Within r²SCAN, cubic Al3GaN4 (P-43m, cubic) (remark: without LO-TO splitting) is found to have a highest optical phonon frequency at Γ of 726 1/cm.
triclinic SnB2ZrS3O3 (P1, triclinic) was studied in GGA-PBEsol, where its directionally averaged hole effective mass (harmonic mean) equals 1.482 m_e, its G_VRH equals 16.07 GPa, its Young's modulus (Voigt–Reuss–Hill average) equals 40.62 GPa, its Voigt-Reuss-Hill Poisson ratio ν_VRH equals 0.263 and its longitudinal wave velocity of the polycrystalline aggregate equals 3.736 km/s.
Within MGGAC, orthorhombic InSc3N4 (Cmmm, orthorhombic) is found to have a computed min. direct gap of 1.427 eV.
Within r2SCAN+D3(BJ)-ATM, 2H-AlCuO2 (P63/mmc, hexagonal) ((11-20) plane strained biaxially by -2.4%) is found to have a computed energy band gap of 2.6 eV.
Within rigid-ion Morse (force field), triclinic ZrCaSiGeO7 (P1, triclinic) is found to have a bulk modulus B of 155 GPa.
Within AM05, rhombohedral Ga3AlMg2O8 (R-3m, rhombohedral) is found to have a volume of 10 Å3/atom.
TiS2 (Pbca) was studied in revM06, where its computed min. direct gap equals 2.749 eV.
Within TM, hexagonal ReTe2 (P63/mmc, hexagonal) is found to have a density of states within about 0.2 eV of the Fermi energy of 0.781 states/eV per atom.